crystal; space group; theory; volume [Å³ per atom]
Ag3AuIn; Pnma, orthorhombic; r2SCAN; 18.3